Compound & System & Theory & Remark & Threshold recoil energy [eV] & Eth(recoil)/E_removal(frozen atoms) \\
\hline
rearranged form of amorphous Si3N4 with F and NH & recoil ejection of H from the surface, kick along the outward normal to the H atom, which has 1 H-N bond to the surface and is outermost, 1.16 nm² cell at 0 K & r²SCAN molecular dynamics & not checked against measurements; a learned potential made the glass & 5.65 & 1.12 \\
Si(111), with one Cl on each top Si atom & recoil ejection of SiCl from the surface, kick 25° from the outward normal at a random open azimuth to the group SiCl as a whole, which has 3 Si-Si bonds to the surface and whose Si lies 2.06 Å below the highest atom, 1.15 nm² cell at 0 K & r²SCAN molecular dynamics & this method missed its lab check on differences between elements' cohesive energies; the threshold for a recoil of one of its atoms alone could be quite different & 9.32 & 1.52 \\
(100)-oriented Si₀.₅Ge₀.₅ (2×1 reconstruction, starting termination of one H per dimer atom, subsequent HCl uptake of 1.6 nm⁻²) & recoil ejection of SiH2 from the surface, kick along the outward normal to the group SiH2 as a whole, which has 1 Si-Si and 1 Si-Ge bonds to the surface and whose Si lies 1.87 Å below the highest atom, 1.22 nm² cell at 0 K & r²SCAN molecular dynamics & not checked against measurements; the threshold for a recoil of one of its atoms alone could be quite different & 5.53 & 1.12 \\
amorphous HfO2 with 6.7 OH per nm², then modified (OH replaced by F: 0.8 per nm²) & recoil ejection of F from the surface, kick along the outward normal to the F atom, which has 1 F-Hf bond to the surface and is outermost, 1.19 nm² cell at 0 K & r²SCAN molecular dynamics & not checked against measurements; the fragment may still share charge with the slab where its flight was stopped; a learned potential made the glass & 8.17 & 1.10 \\